Task: estimate the PET-OMat-S (machine-learned potential) result for magnesium germanium nitride (space group I-42d, #122) (under an applied pressure of 9 GPa) (remark: without LO-TO splitting).
Answer: highest optical phonon frequency at Γ 759 cm^-1

Task: estimate the HSE result for In3Al2P2As3 (space group R3m) (-1% biaxial strain in the (0001) plane) (remark: without LO-TO splitting).
Answer: highest optical phonon frequency at Γ 441 cm^-1